When cubic C2NbZr in #227 is calculated with DFT-r2SCAN, the ρ is 7.16 g cm⁻³, the energy above the convex hull of competing phases is -4 meV per atom, the atomization energy per atom is 7.68 eV atom⁻¹ and the electronic DOS g(E_F) is 0.30 per eV per atom.
We ran DFT-r2SCAN on trigonal AlLiMgSe5Zn2 in #156 and found that its ρ is 4.24 g cm⁻³ and its atomization energy per atom is 3.28 eV atom⁻¹.